{"compound": "F6 Pb1 Pd1", "space_group": "R-3m", "method": "PET-MAD-S 1.6 (machine-learned potential)", "VRH shear modulus G [GPa]": 21.49, "polycrystalline Young's modulus (Hill) [GPa]": 58.14, "single-crystal elastic constant C11 [GPa]": 79.68, "single-crystal elastic constant C12 [GPa]": 55.55, "single-crystal elastic constant C13 [GPa]": 46.20, "single-crystal elastic constant C33 [GPa]": 150.0}
{"compound": "(110) Ag1 Bi3 Br2 O4 surface", "space_group": "Amm2", "system": "3.9 Å thick", "method": "vdW-DF3-opt1", "remark": "doubtful: it includes the strain energy of another functional's geometry", "specific surface energy [J/m2]": 0.60}
{"compound": "O3-NaTiS2", "space_group": "R-3m", "system": "neutral Ti vacancy, 28-atom cell, from the pure elements", "method": "rev-vdW-DF2", "remark": "doubtful: it includes the strain energy of another functional's geometry", "E_f [eV]": 3.03}
{"compound": "Co2 Fe1 Ga1", "space_group": "Fm-3m", "system": "antimony on the cobalt site (Sb_Co), 1/16 substitution", "method": "GGA-PBEsol", "density of states within about 0.4 eV of the Fermi energy [states/eV per atom]": 0.664, "electron spin polarization in an energy window around EF [%]": -40.83, "M_tot per cell [Bohr magnetons]": 40.59, "maximum spin magnetic moment on a single atom [Bohr magnetons]": 2.812}
{"compound": "(11-20) Co1 Mn3 Si2 V2 surface", "space_group": "R3m", "system": "9.9 Å thick", "method": "r2SCAN+rVV10", "remark": "doubtful", "calculated bandgap energy [eV]": 0.00}
{"compound": "Al1 Co1 Ir4 Pt6", "space_group": "Amm2", "method": "MACE-MPA-0 (machine-learned potential)", "remark": "not the ground state", "VRH shear modulus G [GPa]": 106.9, "polycrystalline Young's modulus (Hill) [GPa]": 284.6, "maximum phonon frequency at Γ (simulation cell) [cm⁻¹]": 262.5, "alloy formation enthalpy from the Cmmm parent compounds Pt3Ir2Al and Pt3Ir2Co [meV/atom]": -1.340, "VRH Poisson's ratio": 0.331, "longitudinal wave velocity of the polycrystalline aggregate [km s⁻¹]": 4.715}
{"compound": "Al2 Ba1 Bi2 O7", "space_group": "R32", "method": "r²SCAN", "E_f [eV/atom]": -2.43}
{"compound": "(101) Ce1 H1 Ru1 Si1 surface", "space_group": "P4/nmm", "system": "10.7 Å thick", "method": "GGA-PBEsol", "vertical distance between the film's topmost and bottommost nuclei [Å]": 9.314, "min. internuclear distance [Å]": 2.181}
{"compound": "Ba1 Cu2 Si1", "space_group": "Pmmn", "method": "HSE", "remark": "doubtful: it includes the strain energy of another functional's geometry", "E_f [eV/atom]": -0.27}
{"compound": "Ag2 Au1 Sn1", "space_group": "P4/mmm", "method": "GGA-PBEsol", "density of states within about 0.4 eV of the Fermi energy [states/eV per atom]": 0.308}
{"compound": "As2 Mg1 Pd7 Te2", "space_group": "I4/mmm", "system": "sulfur on the tellurium site (S_Te), 1/4 substitution", "method": "HSE", "remark": "doubtful: it includes the strain energy of another functional's geometry", "energy of substitution [eV]": 0.98}
{"compound": "(110) Se4 Sn3 surface", "space_group": "C2/m", "system": "3.8 Å thick", "method": "MS-B86bl", "remark": "doubtful: it includes the strain energy of another functional's geometry", "specific surface energy [J/m2]": 0.23}
{"compound": "In2 Pd1 Sc1", "space_group": "Cmcm", "method": "r2SCAN+D3(BJ)-ATM", "density of states within about 0.2 eV of the Fermi energy [states/eV per atom]": 0.399}
{"compound": "Bi4 Ge1 S7", "space_group": "Cm", "system": "arsenic on the bismuth site (As_Bi) (site 2 of 4), 1/12 substitution", "method": "HSE", "calculated maximum gap around the Fermi energy [eV]": 1.377, "calculated ε(lowest unoccupied) − ε(highest occupied) [eV]": 1.377}
{"compound": "C1 Nb1 V1", "space_group": "C2/m", "system": "neutral carbon vacancy (Vac_C) (next to 4 Nb and 2 V), relative to the pure elements, supercell of 36 atoms", "method": "MACE-MPA-0 (machine-learned potential)", "E_f [eV]": 1.90}
{"compound": "Co1 Ir1 Si1 Ti1", "space_group": "F-43m", "system": "germanium on the silicon site (Ge_Si), 1/8 substitution", "method": "r²SCAN", "remark": "not the ground state", "cell length a [Å]": 5.944, "⟨d⟩ from the doped site to its 8 NNs [Å]": 2.611, "volumetric strain based on volume per atom [%]": 0.561}
{"compound": "Mo1 Si1 V2", "space_group": "P4_2/mmc", "system": "hafnium on the vanadium site (Hf_V), 1/16 substitution", "method": "SevenNet-l3i5 (machine-learned potential)", "energy of substitution [eV]": 0.16}
{"compound": "ω-titanium", "system": "substitutional arsenic (As_Ti) (11-fold site), 1/36 substitution", "method": "r²SCAN", "density of states within about 0.4 eV of the Fermi energy [states/eV per atom]": 1.043}
{"compound": "(11-20) Bi2 Cs1 Na5 surface", "space_group": "P3m1", "system": "5.4 Å thick", "method": "GGA-PBEsol", "avg. NN distance rNN [Å]": 3.190, "vertical distance between the film's topmost and bottommost nuclei [Å]": 3.834, "min. internuclear distance [Å]": 2.992}
{"compound": "alpha-tungsten diphosphide", "system": "neutral carbon interstitial (C_i), 36-atom host supercell, W-rich regime", "method": "GGA-PBEsol", "E_f [eV]": 3.26}
{"compound": "(311) Cu3Au-type Ni3In surface", "system": "6.7 Å thick", "method": "HSE", "magnetic moment per atom [μB/atom]": 0.61}
{"compound": "K2NiF4-type distrontium ruthenate", "system": "potassium on the strontium site (K_Sr), 1/10 substitution", "method": "GGA-PBEsol", "energy of substitution [eV]": 2.79}
{"compound": "Ge2 Pd6 Sb1", "space_group": "P31m", "system": "aluminum on the antimony site (Al_Sb), 1/6 substitution", "method": "PET-OMat-S (machine-learned potential)", "energy of substitution [eV]": -1.22}
{"compound": "Al3 V5", "space_group": "I-4m2", "method": "r²SCAN", "E_f [eV/atom]": -0.21}